Q: What does TASK give for V_C near SiO2/4H-SiC on the polar (0001) and (000-1) faces (1.3 Å into the 4H-SiC from interface 1, the Si face, (0001), of 4H-SiC against SiO2, at a site bonded to 4 Si) (remark: one site in one model; includes a wider rearrangement of the stack; the same calculation in HSE06 missed its lab check)?
A: The effective electron correlation energy, U_eff, of the defect in charge state -1 is 0.06 eV.

Task: estimate the DD-PBE0 result for interstitial O2 in low-density a-InGaZnO4 (5.53 g/cm³) (at a site beside a void where it rests at charge 0 as a triplet O2 molecule, with O bonded to no metal, and O bonded to no metal) (remark: a learned potential made the glass; not checked against measurements, and a related check on crystals missed; one site in one model).
Answer: defect correlation energy U_eff -0.51 eV